First-principles data

| Formula | Symmetry | System | Functional | PBEsol band gap [eV] |
|---|---|---|---|---|
| N5Ti6 | C2/m | compare: elements | PBEsol | 0.00 |